First-principles data

Crystal & Symmetry & System & Method & Remark & Result \\
\hline
TiTaFe4Al2 & P4/mmm & (100) surface & r²SCAN & - & surface energy 2.37 J/m² \\
Mg3NiO4 & Cmcm & - & r²SCAN+U & - & G 56 GPa; modulus of elasticity in tension 148 GPa \\
tetragonal Ti$_2$TcO$_6$ & P4$_2$/mnm, tetragonal & - & r²SCAN+U & - & ρ$_{calc}$ 5.01 g/cm^3; energy relative to the most stable decomposition products 12 meV atom⁻¹ \\
La15TcO15Se4S8F & Pm & (101) surface & r²SCAN & - & surface energy 0.69 J/m² \\
cubic MgZr$_3$CN$_3$ & Pm-3m, cubic & isolated Cu impurity & r²SCAN & - & Cu solution enthalpy 2.41 eV; enthalpy of dissolution per Cu atom at saturation 2.41 eV; change in supercell volume due to one Cu atom 0.1 Å3; change in heat of solution ΔH$_{sol}$ on going from the elemental reference to saturation 0.00 eV \\
InGeAsS & P63mc & - & r²SCAN+rVV10 & - & ρ$_{calc}$ 4.86 g/cm^3; cohesion energy 3.56 eV/atom \\
monoclinic Ge$_{31}$MoTe$_8$Se$_{24}$ & Cm, monoclinic & - & r²SCAN+rVV10 & - & computed E$_g$ 0.00 eV \\
tetragonal LiLaYTiO$_5$Cl & P4/nmm, tetragonal & - & r²SCAN+rVV10 & - & mean atomic volume 13.8 Å^3/atom \\
orthorhombic Ni$_3$Ga$_2$GeSi$_3$ & Pmmn, orthorhombic & (031) slab, spin-unpolarized & r²SCAN & - & vacuum work function 4.77 eV \\
Zr2GaC & P63/mmc & - & r²SCAN & - & ρ$_{calc}$ 6.44 g/cm^3; energy relative to the most stable decomposition products 38 meV atom⁻¹; cohesion energy 6.28 eV/atom; total DOS at the Fermi energy 0.30 per eV per atom \\
K2Th3As3S2 & I4/mmm & - & r²SCAN+rVV10 & - & net magnetic moment μ 0.00 μ_B/atom \\
tetragonal ScAg$_3$Hg$_2$ & P4/mmm, tetragonal & - & r²SCAN & the magnetic order is undecided & net magnetic moment μ 0.00 μ_B/atom \\
Heusler Ni$_2$ZrAl & - & - & r²SCAN & - & net magnetic moment μ 0.00 μ_B/atom \\
Ti16Ge8O47Te & P1 & - & HSE06 & - & computed direct gap E$_g$^dir 3.76 eV; computed fundamental gap including spin–orbit effects 3.74 eV; ρ$_{calc}$ 2.58 g/cm^3; energy relative to the most stable decomposition products 60 meV atom⁻¹ \\
monoclinic B$_2$SO$_6$ & Cc, monoclinic & - & HSE06 & - & computed direct gap E$_g$^dir 8.63 eV \\
tetragonal Ta$_3$Ir$_4$Al$_2$Sb$_3$ & P4/mmm, tetragonal & - & r²SCAN+rVV10 & - & compression modulus 189 GPa \\
orthorhombic NaZr$_8$In$_4$Al$_2$N$_4$ & Pmm2, orthorhombic & - & PBEsol & - & ρ$_{calc}$ 6.10 g/cm^3; energy relative to the most stable decomposition products 126 meV atom⁻¹; total DOS at the Fermi energy 0.63 per eV per atom \\
cubic CuHf$_4$Se$_4$S$_4$ & F-43m, cubic & - & r²SCAN & - & enthalpy of formation -1.50 eV/atom \\
Ni3Ru2Al6 & Immm & (123) surface, no spin & r²SCAN & - & surface energy 2.01 J/m² \\
orthorhombic Ba$_3$Cu$_2$ScInO$_5$Te$_2$ & Cmcm, orthorhombic & - & HSE06 & - & mean atomic volume 18.9 Å^3/atom \\
Na2Ca6Mn8H3Si15BO45 & P1 & - & r²SCAN+U & - & mean atomic volume 11.4 Å^3/atom \\
Cs20IrAs3S16F8 & C2 & - & r²SCAN & - & net magnetic moment μ 0.00 μ_B/atom \\
orthorhombic Cs$_2$La$_6$Au$_3$Te$_{12}$ & Cmcm, orthorhombic & - & r²SCAN & - & enthalpy of formation -1.41 eV/atom \\
monoclinic bismuth oxide & C2, monoclinic & (101) slab & r²SCAN & - & surface energy 0.37 J/m² \\